{"compound": "monoclinic NbMo3Al4", "space_group": "Pm", "method": "r²SCAN", "mean distance from the Mo site to its 12 nearest neighbours [Å]": 2.812}